## Al1 Bi1 Cd1 Te1 in Cm
SevenNet-l3i5 (machine-learned potential) results
elastic stiffness c44: 8.97 GPa
ν_VRH: 0.366
v_L (polycrystal): 2.990 km/s
transverse acoustic velocity v_T in polycrystalline form: 1.376 km/s
Debye temperature Θ_D from the average sound velocity: 141.2 K

## Cl2 Fr4 O1 in I4/mmm
PET-MAD-S 1.6 (machine-learned potential) results
elastic stiffness c44: 5.85 GPa
ν_VRH: 0.338
v_L (polycrystal): 2.280 km/s
transverse acoustic velocity v_T in polycrystalline form: 1.127 km/s
Debye temperature Θ_D from the average sound velocity: 108.4 K

## Co4 Fe3 in I4/mmm
EAM (force field) results
elastic stiffness c44: 130.6 GPa
ν_VRH: 0.344
v_L (polycrystal): 5.750 km/s
transverse acoustic velocity v_T in polycrystalline form: 2.807 km/s
Debye temperature Θ_D from the average sound velocity: 418.0 K

## InGa3P3Sb in P3m1
PET-OMat-S (machine-learned potential) results
elastic stiffness c44: 22.57 GPa
ν_VRH: 0.277
hardness (Vickers, empirical estimate): 4.614 GPa
v_L (polycrystal): 4.655 km/s
transverse acoustic velocity v_T in polycrystalline form: 2.584 km/s
Debye temperature Θ_D from the average sound velocity: 295.3 K